Simulation summary

Within r²SCAN, trigonal Al3As5Ga6Sb3Te [P3] (distant dopant pair) is found to have a theoretical ε(lowest unoccupied) − ε(highest occupied) of 0.000 eV.
monoclinic AlAs3In5Sb3 [Pm] was studied in r²SCAN, where its unit cell dimension a equals 7.677 Å, its unit-cell parameter b equals 4.423 Å and its c equals 10.86 Å.
Sn substituting for Sb in half-Heusler MgPdSb [F-43m] (5% Sn) was studied in BLYP, where its DOS within ~0.4 eV of EF equals 0.398 states/eV per atom.
Within r²SCAN+D3(BJ), a 2D sheet of triclinic C3NH5Br [P-1] (2-layer stack) is found to have a cleavage energy of 0.32 J/m².
Within r²SCAN+rVV10, a zirconium dopant on a molybdenum site in gamma-molybdenum monocarbide (1/18 substitution) is found to have a DOS within ~0.4 eV of EF of 0.283 states/eV per atom.
tetragonal CoEuGe3 [I4mm] was studied in r²SCAN, where its net magnetization equals 1.33 μB per atom.
A neutral carbon interstitial in monoclinic Ti3W5 [C2/m] (in the titanium-rich limit, using a cell of 24 atoms) was studied in SOGGA (remark: doubtful: it includes the strain energy of another functional's geometry), where its formation enthalpy equals -0.98 eV.
Within r²SCAN+SOC, trigonal AgCu2Pd3 [P-3m1] (remark: doubtful: it includes the strain energy of another functional's geometry) is found to have an E_f of -0.08 eV per atom.
Within rVV10, a 2D sheet of monoclinic CrSe6Ta2 [C2/m] (2-layer stack) is found to have a DOS within ~0.2 eV of EF of 0.356 states/eV per atom, a spin polarisation near the Fermi level of -39.35 % and a maximum site-projected spin moment of 2.534 μ_B.
Within PET-OMat-S (machine-learned potential), a phosphorus dopant on a carbon site (next to 3 Hf, 2 Nb and 1 Ta) in triclinic C6Hf3NbTa2 [P-1] (1/12 substitution) is found to have a substitution energy of 1.27 eV.
A (001) slab of Ag4Cu5 (parent-cubic {531} orientation, thickness of about 12 Å, with replacement of the outermost silver by rhodium) was studied in r²SCAN, where its DOS within ~0.2 eV of EF equals 0.461 states/eV per atom.
Within PBEsol, Y3As2Bi [P-3m1] is found to have an atomic volume of 25.7 Å³ per atom.